Crystal; Symmetry; Case; Method; Cell volume per atom [Å³/atom]
ordered Ge0.25Si0.75O2; P321; biaxially strained by -2% in the (0001) plane; rigid-ion Morse (force field); 17.1